r2SCAN+rVV10 predicts that Pa6CCl15 (space group I4mm) has an energy separation to the next valence band of the same spin of 0.00 eV and an energy spacing ΔE between the α- and β-spin valence-band tops of 0.11 eV. r²SCAN gives Pm2NpN4 (space group Pbam) an energy separation to the next valence band of the same spin of 0.00 eV. r2SCAN+U gives Li3CuFe2O6 (space group C2/m) an energy separation to the next valence band of the same spin of 0.02 eV. r2SCAN+rVV10 gives NaAg2CeCl8 (space group P2/m) an energy separation to the next valence band of the same spin of 0.13 eV. r2SCAN+rVV10 predicts that Rb3Li2PuBr9 (space group P-3m1) has an energy separation to the next valence band of the same spin of 0.00 eV. r²SCAN predicts that Li4Y3NpSe8 (space group R-3m) has an energy separation to the next valence band of the same spin of 0.00 eV. r2SCAN+U gives Fr2UI6 (space group Fm-3m) an energy separation to the next valence band of the same spin of 0.00 eV. r2SCAN+rVV10 predicts that β-iron(II) selenide (space group P4/nmm) has an energy separation to the next valence band of the same spin of 0.81 eV. r2SCAN+U predicts that Na2LiMnCl6 (space group P1) has an energy separation to the next valence band of the same spin of 0.52 eV and an energy spacing ΔE between the α- and β-spin valence-band tops of 0.56 eV. r²SCAN predicts that RbCrTeO6 (space group P312) has an energy separation to the next valence band of the same spin of 0.83 eV. r2SCAN+U predicts that Ca2CoVO6 (space group P21/m) has an energy separation to the next valence band of the same spin of 0.00 eV. r2SCAN+rVV10 predicts that CuSb2F8 (space group C2/m) has an energy separation to the next valence band of the same spin of 0.06 eV. r2SCAN+U gives erbium chromite (space group Pnma) an energy separation to the next valence band of the same spin of 0.00 eV. r2SCAN+rVV10 predicts that CsKTcI6 (space group P312) has an energy separation to the next valence band of the same spin of 0.00 eV. r²SCAN gives Tl2CrZr2S6 (space group C2/m) an energy separation to the next valence band of the same spin of 1.22 eV. r2SCAN+rVV10 predicts that Rb2UGeTe4 (space group P2/m) has an energy separation to the next valence band of the same spin of 0.35 eV.